Calculated properties

Compound, Symmetry, Case, Method, Remark, Result
FeMn₂F₆, P4₂/mnm, -, HSE06, -, mean altermagnetic splitting in HSE06 0.024 eV
HfY₂CaSe₆, Imma, -, r2SCAN, -, theoretical band gap 1.45 eV
Se₄O₄, I4, -, r2SCAN+rVV10, -, volume 21.4 Å³/atom
Hf2Nb2Mn6GaAl, P3m1, -, r2SCAN, -, formation energy -0.25 eV/atom
ZrInTbS₅, C2/m, -, r2SCAN+rVV10, 4f moments left out, magnetic moment 0.00 μB/atom
NiCrGdSmSi₄, Pmmn, -, r2SCAN, -, bulk modulus 112 GPa
IrCo₃Zn₂S₈ (02-21) surface, R-3m, non-spin-polarized, r2SCAN, may be polar, surface energy 1.05 J/m2
IrInFeS₅, P2/m, -, r2SCAN+rVV10, -, formation energy -0.55 eV/atom
Mg₃O₂, P-3m1, -, r2SCAN, -, density 3.00 g/cm³; energy above competing phases 172 meV/atom; cohesive energy 4.37 eV/atom; states at Fermi level 0.08 per eV per atom
Au₂Co₂Se₅, P2/m, -, r2SCAN+rVV10, -, formation energy -0.18 eV/atom
calcium carbide (10-1) surface, P2, -, r2SCAN, -, ionization potential 2.27 eV
InHf₃N, Cmcm, -, r2SCAN, -, bulk modulus 149 GPa
Co₂CuSe₃, C2/m, -, r2SCAN+rVV10, the magnetic order is undecided, largest atomic moment 2.02 μB; magnetisation 0.18 T; size of the spin polarisation at Fermi level 16 %
MnGeO₄, Pmmm, -, r2SCAN, -, gain of a spin spiral over the lowest collinear order 1.1 meV per magnetic atom; twist of the spin spiral 267 ° per nm; period of the spin spiral 14 Å; angle from collinear of the spiral's nearest spins that turn 76 °
RuAs, Pnma, -, r2SCAN+rVV10, -, magnetic moment 0.00 μB/atom
Cd₆TeSe₅, Pmm2, reaction: release_Se, the RPA on a reaction (on r2SCAN's orbitals), -, energy to give off solid Se by the RPA 1.45 eV per Se atom